DFT results

Calculations on ZrPt5Al (C2/m) with PBEsol yield a volume per atom of 15.4 Å³/atom.
With r2SCAN, we obtain for Pt6SnBi (I4/mmm) a volume per atom of 18.7 Å³/atom.
With r2SCAN+D4, we obtain for Zr2(OH)2C (R-3m) a volume per atom of 10.3 Å³/atom.
Calculations on GdSiBO5 (P21/c) with r2SCAN yield a volume per atom of 10.8 Å³/atom.
With PBEsol, we obtain for NiAlGe (F-43m) a volume per atom of 14.5 Å³/atom.
With r2SCAN, we obtain for V57Te7 (Im-3m) a volume per atom of 13.9 Å³/atom.
With r2SCAN+rVV10, we obtain for LiAcMo6Se6S2 (P1) a volume per atom of 20.1 Å³/atom.
With HSEsol, we obtain for Cs5AsS4F2 (Amm2) a volume per atom of 35.2 Å³/atom.
With r2SCAN, we obtain for Co9ZnGe2 (P63/mmc) a volume per atom of 11.4 Å³/atom.
Calculations on Li2Al2VO5 (P-1) with r2SCAN yield a volume per atom of 8.4 Å³/atom.
With r2SCAN, we obtain for Ba2MnO4 (Pnma) a volume per atom of 16.6 Å³/atom.
Calculations on RaAcS2 (R-3m) with r2SCAN yield a volume per atom of 31.7 Å³/atom.
With r2SCAN+D4, we obtain for Ti2Sb3S4 (P-1) a volume per atom of 24.9 Å³/atom.
With r2SCAN, we obtain for YbIr3B (Pm-3m) a volume per atom of 14.6 Å³/atom.
Calculations on Ag8InAl6MoF32 (P-1) with r2SCAN yield a volume per atom of 12.4 Å³/atom.
With r2SCAN, we obtain for Sc3Ti4WN8 (I4/mmm) a volume per atom of 10.1 Å³/atom.
With r2SCAN, we obtain for Na2La14Ge7Te8 (C2/m) a volume per atom of 34.0 Å³/atom.
Calculations on Ag3CrF6 (R-3c) with PBE0 yield a volume per atom of 15.3 Å³/atom.
With r2SCAN, we obtain for Y4Th3RuGe2Si10 (Pm) a volume per atom of 20.4 Å³/atom.
Calculations on Ba23HgSb8(BO3)8 (Cm) with HSEsol yield a volume per atom of 24.1 Å³/atom.
Calculations on BaLa5AlSnO2 (P4/mmm) with PBEsol yield a volume per atom of 25.6 Å³/atom.
Calculations on NaBa12Ag6 (Im-3) with r2SCAN yield a volume per atom of 46.8 Å³/atom.
With r2SCAN, we obtain for KLa2AuO4 (P-3m1) a volume per atom of 18.9 Å³/atom.
Calculations on AlTeI (Pnma) with r2SCAN+rVV10 yield a volume per atom of 35.5 Å³/atom.